Calculated properties

Compound & Space group & System & Theory & Remark & Result & experiment \\
\hline
ordered Zr$_{0.2}$Ti$_{0.8}$N & I4/m & (001) surface plane, slab thickness = 6.5 Å & DFT-r2SCAN & - & work function 2.6 eV & - \\
fcc rhodium metal & - & (311) surface plane, slab thickness = 6.8 Å & PET-MAD-S 1.6 (machine-learned potential) & - & surface energy 2.6 J/m² & - \\
Ni$_{3}$Al$_{5}$ & C2/m & neutral aluminum monovacancy (V$_\text{Al}$) (next to 7 Al and 5 Ni), supercell size: 32 atoms, chemical potential limit: Al-rich & DFT (LDA) & doubtful: it includes the strain energy of another functional's geometry & defect formation energy 1.5 eV & - \\
ordered InAs$_{0.5}$Sb$_{0.5}$ & P3m1 & tellurium-on-antimony substitution (Te$_\text{Sb}$) (site 1 of 3), 1/9 substitution & DFT-r2SCAN & - & lattice constant a 4.501 Å; lattice constant c 21.95 Å; mean distance from the doped site to its 4 nearest neighbours 2.927 Å; change in volume per atom 0.836 % & - \\
Ta (tantalum) & Im$\bar{3}$m & (111) surface plane, slab thickness = 10.4 Å & DFT-PBEsol & - & surface energy 3.0 J/m² & Ta (bcc, Im-3m): mean surface energy = 2.8 J/m² \\
CaMgF4 & Cmmm & (010) surface, 14.3 Å film & DFT-PBEsol & - & ionization potential 8.3 eV & - \\
ordered Ga$_{0.5}$Al$_{0.5}$N & Pmc2$_{1}$ & (010) surface plane, slab thickness = 16.3 Å & PBE0@PBE & - & calculated smallest direct gap 4.461 eV & - \\
Bi$_{2}$ScAlO$_{6}$ & R3 & - & DFT-PBEsol & - & lattice constant a 5.536 Å; lattice constant c 13.78 Å; density 7.978 g/cm³; mean distance to the nearest neighbour 2.019 Å; mean distance from Bi to its 6 nearest neighbours 2.405 Å & - \\
ZrHfO4 & P2/c & (001) surface, 10.6 Å film & DFT-PBEsol & - & mean distance to the nearest neighbour 2.051 Å; distance between the film's outermost nuclei 8.916 Å; shortest distance between two atoms 2.042 Å & - \\
InBP$_{2}$ & R3m & (11$\bar{2}$0) surface plane, slab thickness = 3.6 Å & DFT-PBE & - & ionization potential 5.3 eV & - \\
Li$_{4}$NH (lithium nitride hydride) & I4$_{1}$/a & (110) surface plane, slab thickness = 3.4 Å & HSE06@PBE & - & calculated smallest direct gap 2.275 eV & - \\
GeSb2S2Te2 & - & neutral Te-on-S antisite (3-fold site) in a sheet, 28-atom cell & GLLB-SC & - & calculated widest gap near the Fermi level 0.360 eV; calculated gap between filled and empty levels 0.360 eV & - \\